First-principles data

| Compound | System | Method | Remark | Reaction energy of the ligand's uptake [eV] |
|---|---|---|---|---|
| β-ZrF4(100) carrying one extra ZrF4 formula unit | reaction Zr* + F* + CH3COOH(g) → Zr(CH3COO)* + HF(g) at the added Zr atom (originally bonded to 6 F), 1.54 nm² cell | rev-vdW-DF2//r2SCAN+rVV10 | not checked against measurements | -0.44 |
| GaN (0001) slab carrying 0.75 F per top Ga | reaction Ga(NMe2)* + F* + Ga(NMe2)3(g) → Ga(NMe2)2* + GaF(NMe2)2(g) at a top Ga atom (originally bonded to 3 N and 3 F), 1.40 nm² cell | rev-vdW-DF2//r2SCAN+rVV10 | not checked against measurements; a state may be metastable; the polar slab has an unscreened field | -0.34 |
| fluorinated m-ZrO2(-111), F areal density 18.0 × 10¹⁴ cm⁻² | reaction Zr* + F* + CF3COOH(g) → Zr(CF3COO)* + HF(g) at a top Zr atom (originally bonded to 6 F; already out on the surface, 6.4 Å from its lattice site), in a rebuilt form of the surface, 1.33 nm² cell | rev-vdW-DF2//r2SCAN+rVV10 | not checked against measurements; a state may be metastable; the surface has many rebuilt forms, and lower ones may exist; the surface is metastable, as it has a lower form | -0.14 |
| Y2O3(111) (bixbyite, Ia-3, fluorinated surface, 3.1 F/nm²) | reaction Y(HCOO)* + F* + HCOOH(g) → Y(HCOO)2* + HF(g) at a top Y atom (originally bonded to 3 O and 3 F), 1.94 nm² cell | rev-vdW-DF2//r2SCAN+rVV10 | not checked against measurements; a state may be metastable | 0.21 |
| bare CuO(111) | reaction Cu* + Hacnac(g) → Cu(acnac)* + H* (on O) (acnac = 4-iminopent-2-en-2-olate) at a top Cu atom (originally bonded to 3 O), 1.39 nm² cell | RPBE//r2SCAN+rVV10 | not checked against measurements; its electronic state is in doubt; r2SCAN+rVV10 distorts this crystal's cell | 0.05 |
| (10-14) surface of NiCl2 with one extra NiCl2 unit | reaction NiBr* + Cl* + HBr(g) → NiBr2* + HCl(g) at the added Ni atom (originally bonded to 4 Cl), 1.44 nm² cell | HSE06-D3(BJ)//r2SCAN+rVV10 | not checked against measurements | -0.16 |
| (001) SnF4 | reaction Sn(SCH3)3* + F* + CH3SH(g) → Sn(SCH3)4* + HF(g) at a top Sn atom (originally bonded to 6 F), 1.65 nm² cell | ωB97M-V//r2SCAN+rVV10 | not checked against measurements; a state may be metastable | -0.02 |
| amorphous SiO2 with 1.4 free OH per nm² | reaction Si(CH3COO)* + CH3COOH(g) → Si(CH3COO)2* + H* (on O) at a top Si atom (originally bonded to 4 O), 1.45 nm² cell | HSE06-D3(BJ)//r2SCAN+rVV10 | not checked against measurements; a state may be metastable; another Si also takes a fifth neighbour, which the equation doesn't show; one patch of a glass that a learned potential made; the site is in a strained three-membered ring; the surface is metastable, as it has a lower form | -0.60 |
| β-PbF2(111) | reaction Pb* + pyridine(g) → Pb(py)* (py = pyridine) at a top Pb atom (originally bonded to 7 F), 1.35 nm² cell | RPBE//r2SCAN+rVV10 | not checked against measurements | 0.12 |
| HfF4(100) | reaction Hf(OiPr)* + F* + iPrOH(g) → Hf(OiPr)2* + HF(g) at a top Hf atom (originally bonded to 6 F), 1.52 nm² cell | HSE06-D3(BJ)//r2SCAN+rVV10 | not checked against measurements; a state may be metastable | 0.10 |
| Ni(111) (one adatom) | reaction Ni(CO)2* + CO(g) → Ni(CO)3* at the added Ni atom (originally bonded to 3 Ni), 1.30 nm² cell | rev-vdW-DF2//r2SCAN+rVV10 | not checked against measurements; a ligand lies nearer to the terrace than to the adatom; a state may be metastable | -1.61 |
| surface-fluorinated rutile-type SnO2(110) with an areal F density of 9.3 nm⁻² | reaction Sn(C2H5)* + F* + Zn(C2H5)2(g) → Sn(C2H5)2* + ZnF(C2H5)(g) at a top Sn atom (originally bonded to 5 O and 1 F), 1.29 nm² cell | rev-vdW-DF2//r2SCAN+rVV10 | not checked against measurements; a state may be metastable; sensitive to the slab's thickness | 1.51 |
| HfOF2 in the amorphous phase | reaction Hf(acac)* + F* + Hacac(g) → Hf(acac)2* + HF(g) at a top Hf atom (originally bonded to 6 F), 1.39 nm² cell | ωB97M-V//r2SCAN+rVV10 | not checked against measurements; a state may be metastable; one site of one small amorphous model | -0.50 |
| pristine (101) facet of anatase TiO2 | reaction Ti(acnac)2* + Hacnac(g) → Ti(acnac)3* + H* (on O) (acnac = 4-iminopent-2-en-2-olate) at a top Ti atom (originally bonded to 5 O), 1.55 nm² cell | ωB97M-V//r2SCAN+rVV10 | not checked against measurements; a state may be metastable; crowded by its periodic images | -0.87 |
| fluorine-passivated β-Ga2O3(010) with 11.6 fluorine atoms per nm² | reaction Ga(dmae)2* + F* + Hdmae(g) → Ga(dmae)3* + HF(g) (dmae = 2-dimethylaminoethoxide) at a top Ga atom (originally bonded to 3 F and 2 O), 1.37 nm² cell | r2SCAN+rVV10 | not checked against measurements; a state may be metastable; crowded by its periodic images; the surface is metastable, as it has a lower form | -0.34 |
| (01-12) face of α-AlF3 after addition of one AlF3 formula unit | reaction Al(dmae)* + F* + Hdmae(g) → Al(dmae)2* + HF(g) (dmae = 2-dimethylaminoethoxide) at the added Al atom (originally bonded to 5 F), 1.92 nm² cell | ωB97M-V//r2SCAN+rVV10 | not checked against measurements | -0.63 |